compound & symmetry & system & theory & integrated spin magnetization in the atom's Voronoi volume [electrons] \\
\hline
monoclinic HfO2 & P21/c & C on O's site next to W on Hf's site, charge -1, spin 1/2, on the O site with 4 Hf at a mean 2.20 Å, about C1 symmetry, nucleus: W with 1 C at 1.85 Å and 6 O at 2.00 to 2.71 Å, part of the defect and with the most spin & DD-PBE0 on HSE06 geometries & 0.817 \\
4H-SiC & - & titanium incorporated on the silicon sublattice paired with beryllium incorporated on the silicon sublattice, 4H polytype, charge -1, spin 1/2, on the hexagonal site of Si and the quasi-cubic site of Si, about C1 symmetry, nucleus: Ti with 4 C at 1.95 to 2.06 Å, part of the defect, 4.42 Å from the atom with the most spin & DD-PBE0 on HSE06 geometries & 0.016 \\